| Compound | Symmetry | Case | Functional | Result | experiment |
|---|---|---|---|---|---|
| ZnLiCsS2 | I-4m2, No. 119 | - | r2SCAN+rVV10 | κL along a at room temperature (BTE, r2SCAN) 4.03 W/mK; lattice thermal conductivity along the b axis at room temperature (BTE, r2SCAN) 4.03 W/mK; κL along c at room temperature (r2SCAN-BTE) 2.39 W/mK; phonon mean free path at 50% cumulative lattice thermal conductivity at room temperature (BTE, r2SCAN) 28.3 nm; κL (avg., isotopically pure, 300 K, r2SCAN-BTE) 3.54 W/mK; four-phonon contribution to the total scattering rate of heat-carrying phonons at room temperature (BTE, r2SCAN) 12.5 % | - |
| CaRuO3 | Pnma | wavelength: 633, thickness: 10 | r2SCAN, from the optical spectrum | plasma frequency of the conduction electrons 2.51 eV | - |
| Al8SbAs7 | F-43m | - | r2SCANh | cell volume per atom 23.5 A^3/atom | - |
| MgZnSe2 | P-4m2 | - | r2SCAN+rVV10 | E_form -1.12 eV per atom | - |
| CdBa2As2 | Cmc21, No. 36 | - | HSE06+D3 | total magnetic moment per atom 0.00 μ_B/atom | - |
| Al12CdMg16 | I-43m, No. 217 | - | phonons alone in r2SCAN, at 300 K | r2SCAN electron mean free path at room temperature, including any spin-orbit correction 12.4 nm; resistivity due to electron-phonon scattering at room temperature 16.01 μΩ cm | - |
| Zr3Zn3N | Fd-3m | - | r2SCAN, from the optical spectrum | plasma frequency of the conduction electrons 1.92 eV | - |
| Li5ReO5 | C2/m | (001) surface | DFT-r2SCAN | E_vac − E_VBM 1.70 eV | - |
| Al7Co2Fe2 | C2/m, No. 12 | - | DFT-r2SCAN | maximum on-site magnetic moment 2.00 Bohr magnetons; net magnetization 0.40 T; Fermi-level spin polarization magnitude 22 %; energetic preference for ferromagnetism over the lowest-lying alternative ordering 18 meV per magnetic atom | - |
| HfSc3N4 | Pm-3m, No. 221 | - | the Boltzmann equation for a metal (r2SCAN, scaled by Ziman's formula, with PBEsol's spin-orbit correction) | Ziman resistivity ρe-ph at T = 77 K (r²SCAN plus SOC correction, if any) 0.61 μΩ cm | - |
| Hf4GaC2 | P63/mmc | (10-10) surface | DFT-r2SCAN | workfunction 3.56 eV | - |
| V3O7 | C2/c, No. 15 | - | r2SCAN+U | mass per unit volume 3.59 g/cm³; energy relative to competing phases 1 meV per atom | density = 3.61 g/cm³ |
| V3TiLiO10 | Pm, No. 6 | temperature: 300, grain: 50 | Boltzmann equation in PET-MAD, on a structure that the potential relaxed and DFT didn't | relative coherence contribution to the lattice thermal conductivity at room temperature (BTE, machine-learned potential) 21.48 %; four-phonon scattering rate normalized to the total rate for heat-carrying phonons at room temperature (BTE with MLP force constants) 16.6 %; Λ50 at room temperature (phonon BTE, MLIP) 4.9 nm; a-axis lattice thermal conductivity at room temperature (BTE, machine-learned potential) 2.05 W/mK; lattice contribution to the thermal conductivity along b at room temperature (Boltzmann transport, ML interatomic potential) 4.24 W/mK; phonon thermal conductivity along the c axis at room temperature from the BTE with an ML potential 1.28 W/mK | - |
| ZrSi2-type HfGe2 (010) | - | - | DFT-r2SCAN | workfunction 4.28 eV | - |
| Ti4Al3 | P6/mmm | (10-12) surface | DFT-r2SCAN | surface energy σ 2.11 J/m² | - |
| MgGeTeO6 | P-31c | temperature: 300, mass of: Mg, mass: 12.0 | Boltzmann equation in r2SCAN, with Mg's mass set to 12 | share of κ_lat due to interband phonon tunnelling at room temperature (r2SCAN, Boltzmann equation, mass substitution on one element) 2.78 %; Γ_4ph/Γ_total of heat-carrying phonons at room temperature (r2SCAN, BTE, mass of one element changed) 2.6 %; phonon MFP at 50% κL accumulation at room temperature from the r2SCAN BTE with the atomic mass of one element modified 40.8 nm; r2SCAN phonon thermal conductivity in the a direction at room temperature from Boltzmann transport theory with one element's mass artificially altered 16.96 W/mK; κl,b (300 K, BTE, r2SCAN, mass substitution on one element) 16.96 W/mK; c-axis lattice thermal conductivity at room temperature from the Boltzmann transport equation in r2SCAN with the atomic mass of one element altered 7.11 W/mK | - |